{"formula": "Mg2NiRh", "sg": "P4/mmm", "xc": "r2SCAN meta-GGA", "worst-axis resistivity scaling figure of merit ρ0 × λ [×10⁻¹⁶ Ω m²]": 14.4}
{"formula": "Au5AgSc6", "sg": "Cmmm, #65", "xc": "r2SCAN meta-GGA", "DOS at EF [per eV per atom]": 0.62}
{"formula": "C7H5AgN2", "sg": "P2_1/c, #14", "xc": "r2SCAN+rVV10", "splitting of the top two valence bands [eV]": 0.00}
{"formula": "C30H24CdN4O8", "sg": "P-1, #2", "xc": "r2SCAN+rVV10 shifted to the HSE06 gap", "threshold energy for direct absorption of 1 per micrometer [eV]": 3.40, "calculated blueshift of the absorption onset from the bandgap [eV]": 0.04, "threshold energy for direct absorption of 10 per micrometer [eV]": 4.03, "absorption coefficient at 589 nm from direct transitions [per μm]": 0.00, "ideal PCE at 0.5 μm absorber thickness (direct transitions only) [%]": 1.4}